Calculated properties

Hf4S5TeSe2 [Cm, No. 8] by DFT (PBEsol) → E_f -1.4 eV per atom
LaCu2Si [R-3m] by PW91 → E_f -0.4 eV per atom